Compound	System	Method	Remark	ΔΦBn (doped − undoped) [eV]
P_Ge substitutional impurity at the Y3Ge5(0001)∥Ge(111) interface	at a coverage of 1.2 × 10¹⁴ atoms cm⁻²	DFT (r2SCAN)	the Fermi level reaches a band edge; an idealized interface; this method failed its lab check	-0.05
B_Si substitutional impurity at the Er3Si5(0001)∥Si(111) interface	at a coverage of 0.65 × 10¹⁴ atoms cm⁻²	DFT (r2SCAN)	another sort of site lies lower; an idealized interface; this method failed its lab check	0.27
Ga_Si substitutional impurity at the Y3Si5(0001)∥Si(111) interface	at a coverage of 0.65 × 10¹⁴ atoms cm⁻²	DFT (r2SCAN)	a nearly equal site gives another shift; an idealized interface; this method failed its lab check	0.11
Ni_Ti at the C54-TiSi2(010)/Si(001) interface	at a coverage of 1.35 × 10¹⁴ atoms cm⁻²	DFT (r2SCAN)	another sort of site lies lower; an idealized interface; this method failed its lab check	0.10
O interstitial at the 7-fold CoSi2(001)/Si(001) interface	at a coverage of 1.69 × 10¹⁴ atoms cm⁻²	hybrid DFT (HSE06)	another sort of site lies lower; a lone dopant may differ; an idealized interface; the same calculation in r2SCAN failed its lab check	0.04
C_Si substitutional impurity at the ScSi(010)∥Si(001) interface	at a coverage of 0.42 × 10¹⁴ atoms cm⁻²	DFT (r2SCAN)	another sort of site lies lower; the Fermi level reaches a band edge; an idealized interface; this method failed its lab check	0.02
P substituting for Si at the Ti(0001)/4H-SiC(0001) interface	at a coverage of 3.05 × 10¹⁴ atoms cm⁻²	DFT (r2SCAN)	a lone dopant may differ; an idealized interface; this method failed its lab check on Si and Ge	-0.34
Pt(001)/GaN(0001) contact with an interfacial H interstitial	at a coverage of 1.42 × 10¹⁴ atoms cm⁻²	DFT (r2SCAN)	a lone dopant may differ; an idealized interface; this method failed its lab check on Si and Ge	-0.02
Ga in place of Ge at the interface of NiGe(212) on Ge(001)	1.55×10¹⁴ per cm²	DFT (r2SCAN)	the Fermi level reaches a band edge; an idealized interface; this method failed its lab check	0.01
Ge in place of Ga at the interface of Pd(001) on GaAs(001)	1.56×10¹⁴ per cm²	hybrid DFT (HSE06)	a coarse k-mesh; an idealized interface; the same calculation in r2SCAN failed its lab check on Si and Ge	-0.05
Sb_Si substitutional impurity at the ZrSi2(010)∥Si(001) interface	at a coverage of 0.42 × 10¹⁴ atoms cm⁻²	DFT (r2SCAN)	an idealized interface; this method failed its lab check	0.00
interstitial fluorine impurity at the interface between Al(001) and Si(001)	at a coverage of 0.42 × 10¹⁴ atoms cm⁻²	DFT (r2SCAN)	another sort of site lies lower; an idealized interface; this method failed its lab check	0.00
Cl as an interstitial at the interface of C54-TiSi2(010) on Si(001)	1.35×10¹⁴ per cm²	DFT (r2SCAN)	another sort of site lies lower; a lone dopant may differ; an idealized interface; this method failed its lab check	-0.05
Y in place of Ti at the interface of Ti5Si3(10-11) on Si(001)	1.69×10¹⁴ per cm²	DFT (r2SCAN)	an idealized interface; this method failed its lab check	-0.05
Y_Ti at the C54-TiSi2(010)/Si(001) interface	at a coverage of 1.35 × 10¹⁴ atoms cm⁻²	hybrid DFT (HSE06)	an idealized interface; the same calculation in r2SCAN failed its lab check	-0.03
P_Si substitutional impurity at the IrSi(001)∥Si(111) interface	at a coverage of 1.3 × 10¹⁴ atoms cm⁻²	DFT (r2SCAN)	an idealized interface; this method failed its lab check	-0.49